We ran DFT (r2SCAN) on GaFeV6 in Amm2, no. 38 and found that its net magnetization is 0.01 μB per atom. When Mg6Ca6Sr in Immm, no. 71 is calculated with DFT (r2SCAN), the volume is 33.8 Å3/atom. When Al4AuYGe2 in R-3m, no. 166 is calculated with DFT (r2SCAN), the C_abs/V of a small sphere in water (400–700 nm) is 10 μm²/μm³ and the C_abs/V of a small sphere in water (700–1350 nm) is 6.2 μm²/μm³. We ran r2SCAN+rVV10 on Tl3Ba2UTe6 in C2/m and found that its formation energy is -1.07 eV per atom. We ran DFT (r2SCAN) on VPtB in Cmcm (remark: metallic, and in good metals electrons carry most of the heat) and found that its B/G ratio is 2.70, its longitudinal wave velocity is 5.53 km/s, its transverse acoustic velocity is 2.75 km/s, its vm is 3.09 km/s, its Debye temperature is 411 K and its minimum lattice thermal conductivity is 1.2 W m-1 K-1. We ran DFT (r2SCAN) on PtNi4Ca2Ge3 in P-4m2, no. 115 and found that its Re εr at 633 nm wavelength is -7.4 and its optical dielectric constant (imaginary part, 633 nm) is 13. When In5CuPtLa in Imm2, no. 44 is calculated with DFT (r2SCAN), the interband ε2 at 0.5 eV is 56, the interband ε2 at 0.75 eV is 47, the interband ε2 at 1 eV is 39, the interband ε2 at 1.25 eV is 50, the interband ε2 at 1.5 eV is 38 and the interband ε2 at 2 eV is 28. We ran DFT (r2SCAN) on In3Ir2NiMg3 in P-62m, no. 189 and found that its unscreened intraband plasma energy is 4.73 eV, its unscreened plasma energy (minimum over polarisation directions) is 3.68 eV, its ħω of the lowest plasmon is 14.30 eV, its plasmonic figure of merit −ε′/ε″ at 633 nm is 0.53, its solar absorptivity of the opaque material is 35 % and its VLT (10 nm film) is 32 %. We ran DFT (r2SCAN) on Au3Pd3Hf2 in R32, no. 155 and found that its formation energy is -0.66 eV per atom. When HP2-SiS2 is calculated with DFT (r2SCAN), the stiffness matrix element C44 is 24.4 GPa, the stiffness matrix element C55 is 19.7 GPa, the stiffness matrix element C66 is 24.3 GPa, the stiffness matrix element C15 is -3.9 GPa, the stiffness matrix element C25 is -1.5 GPa and the stiffness matrix element C35 is -6.4 GPa. We ran r2SCAN+rVV10 shifted to the HSE06 gap on NbSn2Cl8 in C2/m, no. 12 and found that its 589 nm index of refraction with vibration direction nearly normal to (001) is 2.13, its index of refraction at 11° to the a-axis for a wavelength of 589 nm is 2.20 and its refractive index n at 8° from [010] (λ = 589 nm) is 2.30. We ran DFT (r2SCAN) on Hf5Ni2Ir in I4/mcm and found that its Fermi-level DOS including spin-orbit effects is 0.91 per eV per atom and its atomisation energy per atom including spin-orbit effects is 6.23 eV per atom.